First-principles data

[HSE06] Co6Ni3Cu in Amm2: computed band-gap energy = 0.00 eV
[PBEsol] FeSbO4 in Cmmm (remark: doubtful: it relaxed to a cell whose proportions differ from the given one's by over 8%): near-Fermi-level density of states (DOS, window half-width ≈ 0.4 eV) = 0.390 states/eV per atom, spin polarization near the Fermi level = -45.94 %, Hill-averaged shear modulus GH = 84.87 GPa, VRH-averaged elastic modulus E = 219.6 GPa, largest local magnetic moment (spin contribution) = 3.633 μ_B, Poisson's ratio (Voigt–Reuss–Hill average) = 0.294
[PBEsol] YbPb3 in Pm-3m, (111) surface, 5.6 Å film: surface energy per unit area = 0.58 J/m2
[RS-DDH] KTe in P63/mmc: computed max. energy gap near EF = 2.048 eV, computed energy of the lowest unoccupied state relative to the highest occupied state = 2.048 eV
[r²SCAN] TiRu4Ge3 in I4/mmm, (100) facet, 8.5 Å film: nearest-neighbor distance averaged over all atoms = 2.520 Å, z_max − z_min of the slab's atomic positions = 6.804 Å, minimum atomic pair distance r_min = 2.440 Å
[r²SCAN] ScCuSSe in C2/m, (100) facet, 18.6 Å film: surface energy per unit area = 0.39 J/m2
[r²SCAN] Cd4SnSe5 in I4/mmm, (100) surface, 4.0 Å film: surface energy per unit area = 0.31 J/m2
[N12] Cd4ZnTe5 in Cm, (010) surface, 4.5 Å film: conduction band minimum below the vacuum level = 3.08 eV